Calculated properties

the gas-phase dissociative electron attachment e⁻ + SiCpMe2 → SiCpMe + CH3⁻ by PBE0-D3(BJ)//ωB97X-D3(BJ) (remark: not checked against measurements) → thermochemical threshold Eth(0 K) 2.26 eV
dissociative electron attachment to gas-phase PtBr2(CO)2 producing PtBr2(CO)⁻ and CO by ωB97M-V//ωB97X-D3(BJ) (remark: not checked against measurements) → thermochemical threshold Eth(0 K) -1.56 eV
gas-phase ion-pair formation e⁻ + Nb(NtBu)H2 → NbH2⁻ + NtBu⁺ (rearranged) + e⁻ by B2GP-PLYP-D3(BJ)//ωB97X-D3(BJ) (remark: not checked against measurements; the double hybrid and the other functionals disagree) → thermochemical threshold Eth(0 K) 11.18 eV
the gas-phase ion-pair formation e⁻ + WHF → WH⁺ + F⁻ + e⁻ by ωB97M-V//ωB97X-D3(BJ) (remark: not checked against measurements) → thermochemical threshold Eth(0 K) 10.30 eV
dissociative (e,2e) ionization of gas-phase Mo(CO)(PF3) to PF3⁺ and neutral Mo(CO) by B2GP-PLYP-D3(BJ)//ωB97X-D3(BJ) (remark: not checked against measurements; a ground state's spin is unsure) → thermochemical threshold Eth(0 K) 13.20 eV
gas-phase dissociative electron attachment e⁻ + ZnMe(CH2Ph) → Zn(CH2Ph) + CH3⁻ by B2GP-PLYP-D3(BJ)//ωB97X-D3(BJ) (remark: not checked against measurements) → thermochemical threshold Eth(0 K) 3.03 eV
gas-phase ion-pair formation e⁻ + Ni(MeCp)F → Ni(MeCp)⁺ + F⁻ + e⁻ by r2SCAN-D4//ωB97X-D3(BJ) (remark: not checked against measurements; a ground state's spin is unsure) → thermochemical threshold Eth(0 K) 8.68 eV
gas-phase dissociative ionization e⁻ + InMe2(NH3) → InMe(NH3) + CH3⁺ + 2 e⁻ by r2SCAN-D4//ωB97X-D3(BJ) (remark: not checked against measurements) → thermochemical threshold Eth(0 K) 11.38 eV
gas-phase dissociative ionization e⁻ + PH2(NHMe) → PH2⁺ + NHMe + 2 e⁻ by ωB97M-V//ωB97X-D3(BJ) (remark: not checked against measurements) → thermochemical threshold Eth(0 K) 12.77 eV
gas-phase dissociative ionization e⁻ + SiH3Me → SiH2Me + H⁺ + 2 e⁻ by CCSD(T)//ωB97X-D3(BJ) (remark: not checked against measurements) → thermochemical threshold Eth(0 K) 17.54 eV
gas-phase electron-impact dissociative ionization CF3CH2 + e⁻ → H⁺ + CF3CH + 2e⁻, parent molecule: 2,2,2-trifluoroethyl radical by PBE0-D3(BJ)//ωB97X-D3(BJ) (remark: not checked against measurements) → thermochemical threshold Eth(0 K) 18.33 eV
dissociative electron ionisation of an isolated C2F5I molecule into CF2I⁺, neutral CF3 and 2 outgoing electrons, parent molecule: pentafluoroiodoethane by PBE0-D3(BJ)//ωB97X-D3(BJ) → thermochemical threshold Eth(0 K) 11.76 eV
the gas-phase ion-pair formation e⁻ + S(O)H → SH⁺ + O⁻ + e⁻ by ωB97M-V//ωB97X-D3(BJ) (remark: not checked against measurements) → thermochemical threshold Eth(0 K) 13.15 eV
gas-phase electron-impact dissociative ionization e + SiI3 → SiI2⁺ + I + 2e by CCSD(T)//ωB97X-D3(BJ) (remark: not checked against measurements) → thermochemical threshold Eth(0 K) 10.14 eV
the gas-phase dissociative ionization e⁻ + MoFCl → MoCl⁺ + F + 2 e⁻ by ωB97M-V//ωB97X-D3(BJ) (remark: not checked against measurements) → thermochemical threshold Eth(0 K) 13.10 eV
gas-phase dissociative ionization e⁻ + BH2(NMe2) → BH2⁺ + NMe2 + 2 e⁻ by r2SCAN-D4//ωB97X-D3(BJ) (remark: not checked against measurements) → thermochemical threshold Eth(0 K) 13.87 eV